Within DD-r2SCAN, an As substitutional on O (As_O) in sapphire (Al2O3) (net spin 0 μB at charge +1 and 1 μB at charge 0) (remark: a lower electronic state was found; one vibration describes it poorly; such barriers missed their lab check, and real ones can be far lower) is found to have an Eb,n (classical, CC diagram, q = +1 before capture) of 1.45 eV and a Marcus electron-capture barrier, q = +1 of 1.05 eV.
The vacancy-S pair (V_O–S_O) in monoclinic Ga2O3 (on the O site with 3 Ga neighbours at a mean 1.91 Å and the O site with 3 Ga neighbours at a mean 1.91 Å, net spin 0 μB at charge +2 and 1 μB at charge +1, in a metastable form at charge +2) was studied in DFT-r2SCAN (remark: one charge is never the lowest (negative U); one vibration describes it poorly; the host also self-traps holes; such barriers missed their lab check, and real ones can be far lower), where its classical hole capture barrier at charge +1 from the configuration coordinate diagram equals 0.29 eV.
Sr on Hf's site next to a vacancy of O in monoclinic HfO2 in P21/c (on the O site with 3 Hf neighbours at a mean 2.08 Å, net spin 0 μB at charge 0 and 1 μB at charge -1) was studied in DFT-r2SCAN (remark: such barriers missed their lab check, and real ones can be far lower), where its Eb,n (classical, CC diagram, q = 0 before capture) equals 0.01 eV and its Marcus electron-capture barrier, q = 0 equals 0.01 eV.
C on O's site next to interstitial Cu in α-quartz SiO2 in P3221 (net spin 1 μB at charge -2 and 0 μB at charge -3, in a metastable form at charge -2) was studied in DFT-HSE06 (remark: one charge is never the lowest (negative U); an unsure charge correction; such barriers missed their lab check, and real ones can be far lower), where its Eb,n (classical, CC diagram, q = -2 before capture) equals 0.14 eV and its Marcus electron-capture barrier, q = -2 equals 0.18 eV.